Calculated properties

We ran PBE0-D3(BJ) on the gas-phase reaction Co(MeCp)(cod) → Co(MeCp) + cod (cod: 1,5-cyclooctadiene) (remark: not checked against measurements) and found that its bond dissociation energy at 298 K (as an enthalpy) is 252.0 kJ mol⁻¹ and its reaction entropy at 298 K and 1 bar is 226 J/(mol K).

We ran r2SCAN-D4//PBE0-D3(BJ) on the gas-phase reaction SiF3(SMe) → SiF3 + SMe (remark: not checked against measurements) and found that its bond dissociation energy at 298 K (as an enthalpy) is 370.3 kJ mol⁻¹.

We ran PBE0-D3(BJ) on the gas-phase reaction TeCl(hmds) → TeCl + hmds (hmds: bis(trimethylsilyl)amido) (remark: not checked against measurements; spin-orbit coupling is treated only roughly) and found that its bond dissociation energy at 298 K (as an enthalpy) is 252.1 kJ mol⁻¹ and its reaction entropy at 298 K and 1 bar is 191 J/(mol K).

When the gas-phase reaction WCl3(OH)3 → WCl2(OH)3 + Cl is calculated with ωB97M-V//PBE0-D3(BJ) in PySCF, the bond dissociation energy at 298 K (as an enthalpy) is 226.5 kJ mol⁻¹.

When the gas-phase reaction WF6 → WF5 + F is calculated with r2SCAN-D4//PBE0-D3(BJ), the bond dissociation energy at 298 K (as an enthalpy) is 525.3 kJ mol⁻¹.

We ran r2SCAN-D4//PBE0-D3(BJ) on the gas-phase reaction Cu(MeCp)2 → Cu(MeCp) + MeCp (remark: not checked against measurements) and found that its bond dissociation energy at 298 K (as an enthalpy) is 248.8 kJ mol⁻¹.

We ran ωB97M(2)//PBE0-D3(BJ) on the gas-phase reaction Ta(iPr)Cl4 → TaCl4 + iPr and found that its bond dissociation energy at 298 K (as an enthalpy) is 209.4 kJ mol⁻¹.

We ran r2SCAN-D4//PBE0-D3(BJ) on the gas-phase reaction MoMeF5 → MoF5 + Me and found that its bond dissociation energy at 298 K (as an enthalpy) is 125.5 kJ mol⁻¹.

When the gas-phase reaction ScI → Sc + I is calculated with CCSD(T)//PBE0-D3(BJ) (remark: not checked against measurements; a ground state's spin is unsure; the program warned about an electronic state), the bond dissociation energy at 298 K (as an enthalpy) is 286.7 kJ mol⁻¹.

When the gas-phase reaction TaH3 → TaH2 + H is calculated with CCSD(T)//PBE0-D3(BJ) (remark: not checked against measurements; spin-orbit coupling is treated only roughly; the program warned about an electronic state), the bond dissociation energy at 298 K (as an enthalpy) is 314.3 kJ mol⁻¹.

When the gas-phase reaction Zr(MeCp)Et3 → Zr(MeCp)Et2 + Et is calculated with r2SCAN-D4//PBE0-D3(BJ) (remark: not checked against measurements), the bond dissociation energy at 298 K (as an enthalpy) is 234.5 kJ mol⁻¹.

When the gas-phase reaction InH2F → InHF + H is calculated with ωB97M(2)//PBE0-D3(BJ) (remark: not checked against measurements), the bond dissociation energy at 298 K (as an enthalpy) is 290.1 kJ mol⁻¹.

We ran PBE0-D3(BJ) on the gas-phase reaction Ni(PF3)3 → Ni(PF3)2 + PF3 (remark: this method missed its lab check) and found that its bond dissociation energy at 298 K (as an enthalpy) is 152.1 kJ mol⁻¹ and its reaction entropy at 298 K and 1 bar is 147 J/(mol K).

When the gas-phase reaction ZrFCl3 → ZrFCl2 + Cl is calculated with PBE0-D3(BJ) (remark: not checked against measurements), the bond dissociation energy at 298 K (as an enthalpy) is 477.7 kJ mol⁻¹ and the reaction entropy at 298 K and 1 bar is 141 J/(mol K).

We ran r2SCAN-D4//PBE0-D3(BJ) on the gas-phase reaction Ti(MeCp)(NEt2)3 → Ti(MeCp)(NEt2)2 + NEt2 (remark: not checked against measurements) and found that its bond dissociation energy at 298 K (as an enthalpy) is 255.9 kJ mol⁻¹.

When the gas-phase reaction AlH2(OiPr) → AlH(OiPr) + H is calculated with CCSD(T)//PBE0-D3(BJ) (remark: not checked against measurements), the bond dissociation energy at 298 K (as an enthalpy) is 355.5 kJ mol⁻¹.

We ran r2SCAN-D4//PBE0-D3(BJ) on the gas-phase reaction WCl3 → WCl2 + Cl (remark: a ground state's spin is unsure) and found that its bond dissociation energy at 298 K (as an enthalpy) is 435.8 kJ mol⁻¹.

We ran CCSD(T)//PBE0-D3(BJ) on the gas-phase reaction GaMe2(SiMe3) → GaMe2 + SiMe3 (remark: not checked against measurements) and found that its bond dissociation energy at 298 K (as an enthalpy) is 289.7 kJ mol⁻¹.

We ran CCSD(T)//PBE0-D3(BJ) on the gas-phase reaction Sn(iPr)(NMe2)3 → Sn(iPr)(NMe2)2 + NMe2 (remark: not checked against measurements) and found that its bond dissociation energy at 298 K (as an enthalpy) is 254.0 kJ mol⁻¹.

When the gas-phase reaction Mg(NEt2)2 → Mg(NEt2) + NEt2 is calculated with ωB97M(2)//PBE0-D3(BJ) (remark: not checked against measurements), the bond dissociation energy at 298 K (as an enthalpy) is 293.8 kJ mol⁻¹.

We ran ωB97M(2)//PBE0-D3(BJ) on the gas-phase reaction Sr(MeCp)2 → Sr(MeCp) + MeCp (remark: not checked against measurements) and found that its bond dissociation energy at 298 K (as an enthalpy) is 358.0 kJ mol⁻¹.

We ran ωB97M-V//PBE0-D3(BJ) on the gas-phase reaction ZrCl(OiPr)3 → Zr(OiPr)3 + Cl (remark: not checked against measurements) and found that its bond dissociation energy at 298 K (as an enthalpy) is 511.1 kJ mol⁻¹, its ΔG_rxn at 298 K and 1 bar is 464 kJ mol⁻¹, its ΔG_rxn at 500 K and 1 bar is 431 kJ mol⁻¹ and its ΔG_rxn at 700 K and 1 bar is 398 kJ mol⁻¹.

When the gas-phase reaction AlMe2(CF3) → AlMe2 + CF3 is calculated with ωB97M-V//PBE0-D3(BJ) (remark: not checked against measurements), the bond dissociation energy at 298 K (as an enthalpy) is 358.9 kJ mol⁻¹, the ΔG_rxn at 298 K and 1 bar is 313 kJ mol⁻¹, the ΔG_rxn at 500 K and 1 bar is 280 kJ mol⁻¹ and the ΔG_rxn at 700 K and 1 bar is 248 kJ mol⁻¹.

When the gas-phase reaction Pb(NEt2)4 → Pb(NEt2)3 + NEt2 is calculated with ωB97M-V//PBE0-D3(BJ) (remark: not checked against measurements), the bond dissociation energy at 298 K (as an enthalpy) is 126.3 kJ mol⁻¹, the ΔG_rxn at 298 K and 1 bar is 61 kJ mol⁻¹, the ΔG_rxn at 500 K and 1 bar is 15 kJ mol⁻¹ and the ΔG_rxn at 700 K and 1 bar is -29 kJ mol⁻¹.

We ran PBE0-D3(BJ) on the gas-phase reaction Lu(NEtMe)3 → Lu(NEtMe)2 + NEtMe (remark: not checked against measurements) and found that its bond dissociation energy at 298 K (as an enthalpy) is 332.2 kJ mol⁻¹ and its reaction entropy at 298 K and 1 bar is 215 J/(mol K).

We ran ωB97M(2)//PBE0-D3(BJ) on the gas-phase reaction Be(NEt2)2 → Be(NEt2) + NEt2 (remark: not checked against measurements) and found that its bond dissociation energy at 298 K (as an enthalpy) is 429.0 kJ mol⁻¹.

We ran PBE0-D3(BJ) on the gas-phase reaction CuCl(PF3) → CuCl + PF3 (remark: this method missed its lab check) and found that its bond dissociation energy at 298 K (as an enthalpy) is 154.7 kJ mol⁻¹ and its reaction entropy at 298 K and 1 bar is 151 J/(mol K).

When the gas-phase reaction AlF3(SMe2) → AlF3 + Me2S is calculated with PBE0-D3(BJ) (remark: this method missed its lab check), the bond dissociation energy at 298 K (as an enthalpy) is 129.6 kJ mol⁻¹ and the reaction entropy at 298 K and 1 bar is 146 J/(mol K).

We ran r2SCAN-D4//PBE0-D3(BJ) on the gas-phase reaction AlH3(NH3) → AlH3 + NH3 (remark: this method missed its lab check) and found that its bond dissociation energy at 298 K (as an enthalpy) is 120.1 kJ mol⁻¹.

We ran CCSD(T)//PBE0-D3(BJ) on the gas-phase reaction GaMe2(NMe2) → GaMe2 + NMe2 (remark: not checked against measurements) and found that its bond dissociation energy at 298 K (as an enthalpy) is 347.7 kJ mol⁻¹.

We ran CCSD(T)//PBE0-D3(BJ) on the gas-phase reaction Cr(CO)5(PMe3) → Cr(CO)5 + PMe3 (remark: the program warned about an electronic state) and found that its bond dissociation energy at 298 K (as an enthalpy) is 214.9 kJ mol⁻¹.

When the gas-phase reaction GeCl(NH2)3 → Ge(NH2)3 + Cl is calculated with r2SCAN-D4//PBE0-D3(BJ), the bond dissociation energy at 298 K (as an enthalpy) is 403.1 kJ mol⁻¹.